bare θ-TaN(0001), ending in Ta, ordered monolayer of the phosphonic acid C18H39O3P (R-PO(OH)2 → RPO3H* + ½ H2, R = octadecyl), 4.48 molecules per nm², 1 per cell by rev-vdW-DF2 (remark: this kind of calculation missed its lab check; such changes were mostly too negative) → ΔWF upon coating -3.43 eV
indium zinc oxide (amorphous, 1 In per 2 Zn), O atom (bonded to 2 In and 2 Zn at 1.89 to 2.33 Å), defect-free, quenched sample 7 by r2SCAN with semicore states (remark: such values missed their lab check; a learned potential made the glass) → NQCC C_Q for ¹⁷O 2.11 MHz